Computed values

crystal  case  method  remark  energy of the initial state relative to the neutral passivated site alone and a free H atom [eV]  energy of the transition state relative to the neutral passivated site alone and a free H atom [eV]
an As dangling bond (backed by two Ga and one Al) near the interface of Al2O3 on As-terminated GaAs(001)  1.0 Å into the GaAs from interface 2, the lower As-terminated (001) face of GaAs against Al2O3, total charge 0, reaction: As• + H2 → As-H + H  LC-ωPBE  one path at one site in one model; the released atom ends up bonded, not free; not checked against measurements  -1.30  -0.49